First-principles data

formula	case	method	remark	stable charge across the gap of diamond [e]
C dangling bond (backed by three C) with added H near the interface of SiO2 on diamond(111)	0.9 Å into the diamond from interface 2	HSE06	one site in one model; shallow levels aren't counted; a lower structure may be missing	0.00